Simulation summary

formula  symmetry  method  net magnetization [Bohr magnetons per atom]
AgSSb  Pnma, #62  HSE06  0.00